Computed values

| formula | space group | case | method | remark | result |
|---|---|---|---|---|---|
| interstitial H in the Rh(100) subsurface | - | the most weakly bound atom of an adsorbed layer of 15.5 H atoms/nm² (9 per cell), with the others left on the surface, most stable site up to 2.15 Å deep | rev-vdW-DF2 | - | signed vertical distance of H above the clean slab's top atoms -1.81 Å; H–Rh NN distance 1.93 Å; nearest-neighbor H–H distance between this atom and the rest of the layer 3.32 Å; QTAIM charge of H -0.05 e |
| ZnSe (space group F-43m) doped with 6.9×10²⁰ cm⁻³ As occupying 3.12% of the Se sublattice | - | periodic array of neutral dopants, at the undoped r2SCAN lattice, no spin-orbit coupling | r²SCAN | not checked against measurements; the mass is rough, as the band is strongly mixed | Fermi velocity relative to that of the undoped band, corrected for supercell zone folding 0.97 |
| Al8SbAs7 | F-43m | P on Sb's site, an ordered alloy, with the pure elements as reservoirs | rev-vdW-DF2 with HSE06 band edges | not checked against measurements | ΔHf (EF = E_VBM + Eg/2) -1.42 eV; most stable charge state with the Fermi level at midgap 0.00 e |
| the transition state of the gas-phase protolysis Cu(dmap)2 + CH3OH → Cu(CH3O)(dmap) + Hdmap | - | doublet path; Hdmap: 1-dimethylamino-2-propanol, dmap: 1-dimethylamino-2-propoxide | ωB97X-D3(BJ) | - | H···O separation in the nascent bond 1.11 Å; Mayer bond order of the incipient H···O bond 0.64 |
| hydrogen-terminated silicon (110) surface (one H per topmost atom) after uptake of 3.2 HF per square nanometer | - | recoil ejection of SiH2F from the surface, kick along the outward normal to the group SiH2F as a whole, which has 1 Si-Si bond to the surface and whose Si lies 0.95 Å below the highest atom, 1.25 nm² cell at 0 K, one trajectory after a recoil of 5.3 eV | r2SCAN molecular dynamics | - | instantaneous restoring force experienced by the SiH2F moiety at time 11.8 fs 1.89 eV/Å; instantaneous restoring force experienced by the SiH2F moiety at time 23.8 fs 2.06 eV/Å; instantaneous restoring force experienced by the SiH2F moiety at time 38.8 fs 1.89 eV/Å; instantaneous restoring force experienced by the SiH2F moiety at time 55.3 fs 1.77 eV/Å; instantaneous restoring force experienced by the SiH2F moiety at time 77.8 fs 1.42 eV/Å; instantaneous restoring force experienced by the SiH2F moiety at time 109.3 fs 0.36 eV/Å |
| excess Y atom in non-crystalline WSi2 | - | relaxed from the largest voids, mean over sites | r²SCAN | a learned potential made the glass | net Bader charge on Y in the relaxed resting position 1.57 e; QTAIM atomic volume of Y at the equilibrium position 13.8 Å^3; Y magnetic moment at the energy minimum 0 Bohr magnetons; minimum interatomic distance to Y at its resting site 2.74 Å |
| Ta | #229 | nitrogen interstitial (N_i), most stable site, N next to 6 Ta, N taken from N2 gas | r2SCAN+rVV10 on rescaled r2SCAN geometries | the same calculation in r2SCAN missed its lab check on heats of solution | energy of solution ΔE_sol (ZPE not included) -3.08 eV; heat of solution with the ZPE correction calculated in r2SCAN -3.05 eV |
| gas-phase reaction Ru(EtCp)(dmpd) + Si(NH2)4 → Ru(dmpd)(NH2) + Si(NH2)3(cyclo[C(CH2CH3)CHCHCHCH]) | - | second reactant: a molecular model of an amino group; surface modeled: silicon nitride; dmpd: 2,4-dimethylpentadienyl | PBE0-D3(BJ)//ωB97X-D3(BJ) | not checked against measurements; another of the model's groups binds in the highest saddle, which may lie too low; a lower saddle may exist | relative enthalpy ΔH of the singlet TS in step 1 of 2 at 298 K (separated reactants as zero) 179.8 kJ/mol |
| amorphous ternary oxide containing indium and gallium in a mole ratio of 1 to 2 | - | Ga atom (bonded to 4 O at 1.82 to 1.87 Å), defect-free, quenched sample 7 | LAK on r2SCAN geometries | such values missed their lab check; a learned potential made the glass | ⁷¹Ga QCC (C_Q) 17.4 MHz |
| TiN(100) clean surface | - | reaction TiCl4 → TiCl3* + Cl* (dissociative adsorption), 1.16 nm² cell | rev-vdW-DF2//r2SCAN+rVV10 | r2SCAN+rVV10 missed its lab check on barriers; a structure isn't fully relaxed | activation energy with respect to the adsorbed reactant 1.22 eV; TS energy vs. separated reactants -2.62 eV; barrier for the reverse reaction 0.16 eV |
| free-standing (001) slab of tetragonal (P42/nmc) ZrO2 with 6 cation layers | - | indexed on a 3.6 × 3.6 × 5.2 Å cell, in-plane lattice relaxed, with areas as cut, bare | r2SCAN+rVV10 | this method missed its lab check; the film left that phase as it relaxed, and what it became depends on the search | percent change in the distance between cation planes 1 and 2 with respect to the bulk (counting inward from each surface and averaging the two) -6.1 %; percent change in the distance between cation planes 2 and 3 with respect to the bulk (counting inward from each surface and averaging the two) 10.0 %; percent change in the distance between cation planes 3 and 4 with respect to the bulk (counting inward from each surface and averaging the two) -6.7 % |
| clean Pt(111) | - | ordered monolayer of the carboxylic acid C13H10O2 (R-COOH → RCOO* + ½ H2, R = biphenyl-4-yl), 4.28 molecules per nm², 2 per cell | rev-vdW-DF2 | not checked against measurements | per-molecule reaction energy ΔEr (from the uncoated surface and gaseous reactant, ΔEr < 0 favorable) -0.89 eV; energy change per unit area on reaction of the gas with the uncoated surface (negative if energy is released) -3.8 eV/nm²; surface work function prior to functionalisation 5.98 eV |
| hydroxylated wurtzite-structure ZnO(10-10) slab with 3.0 on-top OH, 3.0 bridging OH and 3.0 H2O per nm² | - | reaction O-H* + SiCl4 → O-SiCl3* + HCl (first ligand exchange), 1.34 nm² cell | HSE06-D3(BJ)//r2SCAN+rVV10 | not checked against measurements; a surface atom is also pulled from its site | overall reaction energy, from separated reactants to separated products 0.35 eV; energy required to desorb the gaseous product 0.53 eV |
| amorphous ternary oxide containing gallium and zinc in a mole ratio of 5 to 1 | - | O atom (neighbours Ga at 1.86 Å (which has 4 O), Ga at 1.92 Å (5 O), Zn at 2.09 Å (5 O), Ga at 2.20 Å (6 O)), defect-free, quenched sample 3, 1 eV broadening, energy scale calibrated to ZnO's measured peak | r2SCAN with half a core hole | not checked against measurements; a learned potential made the glass | absolute height of the 1st of 4 peaks in the oxygen K-edge absorption spectrum 1.20 Mb; cross section at the 2nd of 4 maxima in the O K-edge NEXAFS 0.96 Mb; O K-edge XANES peak cross-section (peak 3 of 4) 1.00 Mb; O K-edge NEXAFS peak height (absolute cross section, 4th of 4 peaks) 0.49 Mb |
| perovskite BaZrO3 supercell of 8 formula units with 1 Zr vacancy and 2 O vacancies | - | lowest arrangement found, stress-free, space group Pm, pseudocubic axes a ≤ b ≤ c | PBEsol | the same calculation in PBEsol on the r2SCAN+rVV10 structure missed its lab check; its symmetry isn't settled | high-frequency dielectric constant along a 4.62; electronic dielectric constant ε∞ along b 4.63; high-frequency dielectric constant along c 4.63 |
| reaction 3/2 Mo2N(s) + MoCl5(g) → 5/2 MoCl2(s) + 3/2 MoN(s) | - | - | RPBE//rev-vdW-DF2 | this method missed its lab check, putting depositions too far uphill | E_elec(products) − E_elec(reactants) -1.75 eV; reaction free energy at 200 °C with each gas at 1 bar -0.42 eV; reaction free energy at 300 °C with each gas at 1 bar -0.17 eV; reaction free energy at 400 °C with each gas at 1 bar 0.09 eV |
| hexagonal ZnO (P63mc) in which Ce substitutes for 2.08% of the Zn (dopant concentration 8.8×10²⁰ cm⁻³) | - | periodic array of neutral dopants, at the undoped r2SCAN lattice, site symmetry m, no spin-orbit coupling | LAK on r2SCAN geometries | not checked against measurements; another form is close in energy, and other methods may prefer it; the relaxation didn't fully converge | electron Fermi energy referenced to the conduction band edge 0.995 eV |
| O-doped SiGe (F-43m, 6.25% of Si sites substituted, 1.5×10²¹ cm⁻³) | - | ordered alloy, periodic array of neutral dopants, at the undoped r2SCAN lattice, site symmetry mm2, no spin-orbit coupling | HSE06 on r2SCAN geometries | not checked against measurements; the host is distorted throughout the cell; another form is close in energy, and other methods may prefer it | doping-induced valence band edge shift (aligned at the host cores) -0.183 eV; VBM spectral weight 73 %; O-projected weight of the valence-band edge 2.6 %; shift of the conduction band minimum on doping, referenced to the host atomic cores 0.319 eV; conduction-band-edge spectral weight after doping 76 %; oxygen character of the conduction band edge 2.9 % |
| substitutional Se on the S site in a freestanding puckered SnS monolayer | - | - | HSE06 | the defect holds the carrier little better than the perfect sheet does; one charge is never the lowest in HSE06 (negative U); such values missed their lab check | trap level Et − Ev (+/0) -0.09 eV; trap depth Ec − Et (+/0) 2.33 eV; CTL (+1/0) w.r.t. vacuum -5.30 eV |
| exchange reaction Si(CH3)(OCH3)3(g) + Al(CH3)3(g) → Si(CH3)2(OCH3)2(g) + Al(CH3O)(CH3)2(g) | - | - | r2SCAN-D4//ωB97X-D3(BJ) | not checked against measurements | enthalpy of activation at 298 K (singlet pathway, from separated reactants) 20.1 kJ/mol |
| low quartz (SiO2) | - | zirconium–oxygen complex (Zr_Si–O_i), net spin 0 μB at charge 0 and 1 μB at charge -1 | HSE06 | a lower electronic state was found; such energies were too low in their lab check | vertical photoionization energy for electron emission from charge state -1 6.92 eV; vertical emission energy for radiative hole capture at charge state -1 0.90 eV |
| NiSi | Pnma | dissolved Os, rich limits set by the pure elements or spontaneous vacancies, ignoring other compounds | optB86b-vdW on r2SCAN geometries | not checked against measurements | Ni-rich equilibrium activation enthalpy of interstitial diffusion, with its most stable site as the zero of energy 3.76 eV; Si-rich equilibrium activation enthalpy of interstitial diffusion, with its most stable site as the zero of energy 4.75 eV |
| In-Ga-Zn oxide (amorphous, 3:2:1 metal atomic ratio) | - | O atom (bonded to 1 In and 2 Ga; 3.80 Å from the defect) at an O vacancy (charge 0; the missing O was bonded to 2 In, 1 Ga and 1 Zn; nearest metals In at 1.7 Å, Ga at 1.8 Å, Zn at 2.2 Å, In at 2.4 Å and In at 3.4 Å) | LAK on r2SCAN geometries | such values missed their lab check; a learned potential made the glass; the sign means little, as η is near 1 | NQCC C_Q for ¹⁷O 3.83 MHz |
| m-Hf0.5Zr0.5O2 (-111) slab in vacuum (P21/c, 6 cation layers) | - | Hf and Zr in alternate planes, with 2 H2O taken up on each face, doped with 2 N for O and 1 O vacancy per 44 Å² cell, dopants in the outermost cation layer at the face with the higher vacuum level before doping | PBEsol on r2SCAN+rVV10 geometries | not checked against measurements | ΔE_sol (reactant NH3, product H2O) 1.117 eV per N |